Computed values

| Compound | Space group | System | Functional | Result |
|---|---|---|---|---|
| Fe4OF6 | No. 15 | - | r2SCAN+U | ⟨V_Bader⟩(Fe) 10.1 Å³; ⟨V_Bader⟩(O) 13.9 Å³; ⟨V_Bader⟩(F) 12.1 Å³ |
| HfY2N3 | No. 139 | - | r²SCAN | density of states at the Fermi level with spin-orbit coupling 0.18 per eV per atom; cohesive energy per atom with spin-orbit coupling (SOC) 6.68 eV atom⁻¹ |
| LiBaPuTe3 | Cmcm | - | r2SCAN+rVV10 | electron effective mass mn* (density of states) 18 mₑ; effective DOS Nc (T = 300 K) 1.9e+21 cm^-3; energy offset of the next same-spin conduction band 0.00 eV; hole mass 0.85 mₑ; hole density-of-states effective mass 0.91 mₑ; VB effective density of states at room temperature 2.2e+19 cm^-3 |
| Mn2(PO4)F | C2/c | - | r2SCAN+U | Mn 3d electron count per atom (filled states) 5.2; barycentre of the filled part of the Mn 3d band referenced to the valence band edge Ev -2.33 eV; P 3p electron count per atom (filled states) 1.0; barycentre of the filled part of the P 3p band referenced to the valence band edge Ev -6.50 eV; O 2p electron count per atom (filled states) 5.1; barycentre of the filled part of the O 2p band referenced to the valence band edge Ev -4.29 eV |
| SbSe | Imm2 | - | r2SCAN+rVV10 | formation energy -0.15 eV atom⁻¹ |
| ZnIrSr3 | No. 59 | Ir-193 Mossbauer data | r²SCAN | Ir Mössbauer isomer shift with respect to iridium metal 1.75 mm/s |
| AlLuO3 perovskite | - | - | r²SCAN | O 2p electron count per atom (filled states) 5.1; barycentre of the filled part of the O 2p band referenced to the valence band edge Ev -2.18 eV |
| Sn2ZnAuSr2 | No. 187 | Sn-119 Mossbauer data | r²SCAN | average Mössbauer isomer shift (IS) referenced to CaSnO3 or SnO2 1.81 mm/s |